We ran transition-state theory on HSE06-D3(BJ)//r2SCAN+rVV10 on the etch step (*Ge)2(*GeH)Ge• + COF2(g) → (*Ge)2(*GeH)GeF + COF(g) (the dangling bond taking F from COF2) on hydrogen-passivated Ge(100)-2×1 surface with one hydrogen atom on each dimer atom (1.28 nm² cell) (remark: this method missed its lab check on barriers; semilocal DFT tends to lower or remove radicals' barriers) and found that its log10 of the rate of passage through the TS in s⁻¹ per free site from the gas-phase reactant at 1 Torr and 25 °C is -18.4, its log10 of the rate of passage through the TS in s⁻¹ per free site from the gas-phase reactant at 1 Torr and 250 °C is -9.3, its log10 of the rate of passage through the TS in s⁻¹ per free site from the gas-phase reactant at 1 Torr and 600 °C is -4.2, its log10(k/s⁻¹) for barrier crossing from the adsorbed state at 25 °C is -11.4 and its log10(k/s⁻¹) for barrier crossing from the adsorbed state at 250 °C is -1.1.

When the etch step (*O)2SiCl2 + HCl(g) → (*O)SiCl3 + *OH (HCl breaking the Si-O back bond; once the site has reacted with 1 HCl) on α-cristobalite SiO2(101) with 4.9 single silanols per nm² (1.63 nm² cell) is calculated with transition-state theory on HSE06-D3(BJ)//r2SCAN+rVV10 with a ωB97M-V cluster correction (remark: r2SCAN+rVV10 missed its lab check on barriers), the log10 of the rate of passage through the TS in s⁻¹ per free site from the gas-phase reactant at 1 Torr and 25 °C is -24.1, the log10 of the rate of passage through the TS in s⁻¹ per free site from the gas-phase reactant at 1 Torr and 250 °C is -12.9, the log10 of the rate of passage through the TS in s⁻¹ per free site from the gas-phase reactant at 1 Torr and 600 °C is -6.9, the log10(k/s⁻¹) for barrier crossing from the adsorbed state at 25 °C is -20.6, the log10(k/s⁻¹) for barrier crossing from the adsorbed state at 250 °C is -6.6 and the log10(k/s⁻¹) for barrier crossing from the adsorbed state at 600 °C is 0.8.